First-principles data

5-atom zinc nucleus on α-cristobalite SiO2(101) bearing 4.9 single (non-geminal) silanols per nm², lowest form found, unreacted with the surface by rev-vdW-DF2 (remark: the same calculation in r2SCAN+rVV10 missed its lab check; a larger cell may hold a lower, longer shape) → island binding energy per atom with respect to well-separated adatoms (> 0 if bound) 0.12 eV, E_(N−1) + E1 − EN (adsorbed clusters and isolated adatom) 0.09 eV, ΔE per atom relative to bulk metal 0.86 eV, cohesive energy per atom of the adsorbed cluster, including its bonding to the surface, vs. free atoms (positive = bound) 0.24 eV, fragmentation energy into adsorbed clusters of 3 and 2 atoms 0.41 eV
clean cubic TaN(100) in a distorted geometry, C atom (bonded to 3 H and Al) of intact adsorbed AlMe2(OiPr), coverage 0.65 per nm² by RPBE ΔSCF on r2SCAN+rVV10 geometries (remark: its lab check passed, but had no case like this; the thin slab distorts; the surface is metastable, as it has a lower form; the slab is probably too thin, so it may be 0.4 eV off; the hole is probably overscreened in this small cell) → binding energy of the C 1s photoemission line (zero at the Fermi level, calibrated using one measured line) 284.75 eV